Calculated properties

| crystal | system | functional | remark | mean energy of the Te p level in the valence band (above the valence band edge) [eV] | bottom of the Te p level in the valence band (above the valence band edge) [eV] | top of the Te p level in the valence band (above the valence band edge) [eV] | filling of the Te p level in the valence band [%] | share on Te of the Te p level in the valence band [%] |
|---|---|---|---|---|---|---|---|---|
| Te-doped 3C-SiC (F-43m) with 6.25% of the C sites substituted (3.0×10²¹ cm⁻³) | neutral dopants in a periodic supercell, undoped r2SCAN lattice parameters, without SOC | TASK on r2SCAN geometries | not checked against measurements | -0.96 | -1.55 | -0.35 | 100 | 29 |